Simulation summary

Formula & Symmetry & Case & Theory & Result \\
\hline
BaAl2B2O7 & R32 & - & r2SCAN & median photon energy hν for optical transitions 12.53 eV \\
SnZnS2 & P63mc & - & rVV10 & theoretical bandgap 0.48 eV \\
La4GaSb & C2/c & - & MVS & theoretical bandgap 0.00 eV \\
tetragonal TiPd$_2$ & I4/mmm, #139 & Sn substitutional on Ti, on 1 of 9 sublattice sites & PET-OMAD-S (machine-learned potential) & substitution energy 0.20 eV \\